Simulation summary

Within r2SCAN, the (11-20) surface of Co2AgAl4 (R3m) (7.0 Å film) (remark: doubtful) is found to have a vacuum work function of 4.24 eV.

V_Rb^0 in rubidium magnesium cadmium fluoride Rb2MgCdF6 (Fm-3m, cubic) (30-atom supercell) was studied in r2SCAN, where its total magnetization of the cell equals 1 μ_B and its largest local spin magnetic moment μ_spin equals 0.077 μ_B.

A (10-10) slab of hafnium indium nitride Hf6In2N (P-3m1, trigonal) (d_slab = 10.8 Å) was studied in HISS, where its vacuum work function equals 4.20 eV.

CuMnRhSe4 (Imma) was studied in HSE06 (remark: not the ground state), where its DOS near E_F (about ±0.4 eV) equals 0.253 states/eV per atom, its electron spin polarization in an energy window around E_F equals 70.01 % and its largest local spin magnetic moment μ_spin equals 3.900 μ_B.